GaAl2N2P (space group P3m1), uniaxially strained by -2.25% along [11-20] | r2SCAN | unit cell dimension a 3.355 Å | cell length c 8.457 Å | density 3.738 g cm⁻³ | nearest-neighbor distance averaged over all atoms 1.984 Å | min. Ga–1NN distance 1.963 Å | longest Ga–neighbour distance in the first coordination sphere 2.032 Å
Ba3BeN2S (space group P4/mmm) | HSE06 | calculated electronic band gap 0.95 eV
defect zinc-blende Si3P4, +1.5% (110) biaxial strain, out-of-plane dimension fixed | r2SCAN | strain energy 5.164 meV atom⁻¹ | mean in-plane stress (negative in compression) 2.913 GPa
LiNa2BiBr6 (space group R3) | PBEsol | C13 5.02 GPa | C33 15.62 GPa | C44 4.55 GPa | Poisson's ratio (Voigt–Reuss–Hill average) 0.260 | v_L (polycrystal) 2.218 km s⁻¹ | S-wave velocity of the polycrystalline material 1.262 km s⁻¹
Ca2HgF6 (space group Immm), -1.2% biaxial strain in the (001) plane | r2SCAN | longest F–neighbour distance in the first coordination sphere 2.803 Å | out-of-plane strain normal to (001) 1.264 %
CaAl2SeTe3 (space group P1) | PBEsol | V/N 30.4 Å³/atom
La5Ag (space group P4/mmm), +3% (110) biaxial strain | r2SCAN (remark: without LO-TO splitting) | highest-frequency Γ mode without LO–TO splitting 98 cm-1
SrSn3S4 (space group R-3m) | PBEsol | formation energy -0.87 eV per atom
RbAuS2 (space group P4/mbm) | PBEsol | V/N 26.0 Å³/atom
BaSr3Mg2As4 (space group Cm), same cell size and shape as BaSr3Mg2P4 | GW (G0W0@r²SCAN) | calculated E_g^dir 1.981 eV
MoPt2Zn (space group P4/mmm) | PET-OMat-S (machine-learned potential) | Voigt–Reuss–Hill shear modulus 86.47 GPa | isotropic Young's modulus in the Voigt–Reuss–Hill (VRH) scheme 227.4 GPa | C11 367.9 GPa | C12 109.6 GPa | C13 158.5 GPa | C33 264.9 GPa
InCl2Br (space group C2/m) | rVV10 (remark: without LO-TO splitting) | highest-frequency Γ mode without LO–TO splitting 263 cm-1
LaLuNb2O8 (space group Cm), -1% (001) biaxial strain | r²SCAN+rVV10 | V/N 13.0 Å³/atom
tetrataenite (NiFe), +0.5% (110) biaxial strain | r2SCAN (remark: doubtful) | average band velocity magnitude at E_F 4.922 10⁵ m/s
Ga7As2Sb5 (space group R3m) | PET-OMAD-S+D3(BJ) (machine-learned potential) | bulk modulus B 55 GPa
AgAuO2 (space group Cmcm) | RPA@r²SCAN | formation energy 0.02 eV per atom
Sc2GaN3 (space group Pmmm), same cell size and shape as Sc2InN3 | LDA | calculated E_g^dir 0.515 eV
SiSn (space group P63mc), +2% (0001) biaxial strain, out-of-plane dimension fixed | HSE06 | lowest zone-centre optic mode frequency (negative when imaginary) 31.00 cm-1
W2O2I7Br (space group P1) | rVV10 | formation energy -1.01 eV per atom
Ca2CuB (space group R3m) | SevenNet-l3i5 (machine-learned potential) (remark: without LO-TO splitting) | highest-frequency Γ mode without LO–TO splitting 373 cm-1
Mg2Se3O (space group P21), same cell size and shape as Mg2S3O | DD-PBE0 | calculated electronic band gap 1.67 eV
PtAg3 (space group Pm-3m) | PET-MAD-S 1.6 (machine-learned potential) | lowest zone-centre optic mode frequency (negative when imaginary) 98.36 cm-1
Hf2V3Co (space group R-3m), uniaxially strained by +2% along [11-20] | PBEsol | density of states within about 0.2 eV of the Fermi energy 0.814 states/eV per atom | strain energy 2.867 meV atom⁻¹ | stress along the uniaxial loading direction (positive for tension) 3.147 GPa
BeMg3S2Se2 (space group R3m) | PET-OMAD-S (machine-learned potential) | lowest zone-centre optic mode frequency (negative when imaginary) 41.37 cm-1